monoclinic ZrO2 in P21/c, Ge on Zr's site next to Y on Zr's site, charge -1, atom: Ge with 6 O at 1.85 to 2.11 Å, part of the defect by r2SCAN ΔSCF (remark: such values missed their lab check) -> Ge 2p BE shift referenced to the germanium-on-zirconium defect with charge 0 -0.23 eV, initial-state contribution to the Ge 2p core-level shift relative to substitutional Ge on the Zr site in charge state 0 -0.25 eV, final-state contribution to the Ge 2p core-level shift relative to Ge on the Zr site in charge state 0 0.02 eV
Σ3 (111)[1-10] symmetric tilt grain boundary in L12 Al3Sc, uniaxial strain normal to the GB at 0 K (transverse lattice clamped), 40-site supercell, 5.8 Å minimum lateral extent, 12 Å between boundaries, 450 eV cutoff, strain measured from the clean bicrystal by r2SCAN -> length of the most elongated Al–Al bond at the maximum stress 3.26 Å, largest pore radius at the highest stress, measured to nuclear positions 2.1 Å, maximum sideways shift between adjacent atoms at the stress peak 0.1 Å